First-principles data

HSE03 run on TiBr3 (space group R-3) finished: largest spin moment on one atom = 0.857 μB
r2SCAN run on MoWS2Se2 (space group P3m1), point defect Bi_S (next to 3 W), +1.5% biaxial strain in the (0001) plane, 1/8 doping finished: largest spin moment on one atom = 0.220 μB
r2SCAN run on ScAuO2 (space group R-3m), point defect Pb_Sc, sublattice concentration 1/7 finished: largest spin moment on one atom = 0.100 μB
r2SCAN+rVV10 run on galena (PbS) (space group Fm-3m), neutral S-on-Pb antisite, 32-atom cell finished: largest spin moment on one atom = 0.444 μB